Calculated properties

| Compound | System | Functional | Remark | Result |
|---|---|---|---|---|
| O interstitial in 2:3:1 (In:Ga:Zn) amorphous In-Ga-Zn oxide | at a site where it rests at charge 0 as a peroxide ion, with O bonded to Ga at 1.90 Å, In at 2.16 Å, and O bonded to Ga at 1.94 Å, Zn at 2.18 Å | HSE06 (relaxed in HSE06) | a learned potential made the glass; not checked against measurements, and a related check on crystals missed; the RPA puts such levels lower in energy; one site in one model; includes a lasting rearrangement of the glass | transition level below conduction band (0/-2) 1.40 eV |
| F on O's site in amorphous In-Ga-Zn oxide (In:Ga:Zn = 10:1:1) | at an O site originally bonded to Zn at 2.03 Å, In at 2.13 Å, In at 2.16 Å, In at 2.37 Å | HSE06 | a learned potential made the glass; not checked against measurements; one site in one model; one of its charges may have a lower form; includes a lasting rearrangement of the glass | transition level below conduction band (+1/-1) -0.75 eV |
| oxygen interstitial (O_i) in amorphous InGaZnO₄ | at a site where it rests at charge 0 as a peroxide ion, with O bonded to Ga at 1.86 Å, and O bonded to Zn at 2.01 Å, In at 2.15 Å | DD-PBE0 | a learned potential made the glass; not checked against measurements, and a related check on crystals missed; one site in one model; includes a lasting rearrangement of the glass | transition level below conduction band (0/-2) 1.52 eV |
| self-trapped holes (a peroxide at charge +2) in amorphous In-Zn oxide (In:Zn = 5:1) | mean over sites at the top of the valence band | DD-PBE0 | a learned potential made the glass; not checked against measurements, and a related check on crystals missed | transition level below conduction band (+2/0) 1.20 eV; transition level above valence band (+2/0) 1.34 eV |
| missing oxygen atom in amorphous Ga-Zn oxide with an Ga-to-Zn atomic ratio of 1:5 | 150-atom sample no. 7 | DD-PBE0 | a learned potential made the glass; not checked against measurements | transition level below conduction band (+2/0, between each charge's most stable site) 0.28 eV |
| Fe substituting for B in free-standing single-layer h-BN | - | rev-vdW-DF2 | the conduction band edge is a weakly bound state; such values missed their lab check | transition level below conduction band (+1/0) 4.19 eV; transition level below conduction band (0/-1) 1.33 eV |
| fluorine-on-oxygen substitutional defect in amorphous indium-gallium-zinc oxide (In:Ga:Zn molar ratio of 3:2:1) | at an O site originally bonded to Ga at 1.87 Å, Zn at 2.04 Å, Zn at 2.09 Å, In at 2.10 Å | DD-PBE0 | a learned potential made the glass; not checked against measurements; one site in one model; one of its charges may have a lower form; includes a lasting rearrangement of the glass | transition level below conduction band (+1/-1) -0.75 eV |
| H_i in a-InGaSnZnO (In:Ga:Sn:Zn = 2:1:1:2) | mean over samples | HSE06 (relaxed in HSE06) | a learned potential made the glass; not checked against measurements; the RPA puts such levels lower in energy; some of its traps are shallow in r2SCAN, and may ionise in a larger cell | transition level below conduction band (+1/-1, between each charge's most stable site) -0.67 eV |
| O interstitial in 2:1:2 (In:Ga:Zn) amorphous In-Ga-Zn oxide | at a site where it rests at charge 0 as a peroxide ion, with O bonded to Zn at 2.10 Å, In at 2.20 Å, In at 2.23 Å, and O bonded to In at 2.30 Å, In at 2.41 Å, In at 2.44 Å | HISS | a learned potential made the glass; not checked against measurements, and a related check on crystals missed; a single hole may be bound too weakly; one site in one model | transition level below conduction band (0/-1) 0.60 eV; transition level below conduction band (-1/-2) 2.09 eV; transition level above valence band (0/-1) 2.69 eV; transition level above valence band (-1/-2) 1.21 eV |
| interstitial O in amorphous Ga-Zn oxide (Ga:Zn = 5:1) | at a site where it rests at charge 0 as a peroxide ion, with O bonded to Ga at 1.98 Å, Zn at 2.02 Å, and O bonded to Ga at 1.89 Å, Zn at 2.06 Å | HSE06 (relaxed in HSE06) | a learned potential made the glass; not checked against measurements, and a related check on crystals missed; the RPA puts such levels lower in energy; one site in one model; includes a lasting rearrangement of the glass | transition level below conduction band (0/-2) 1.59 eV |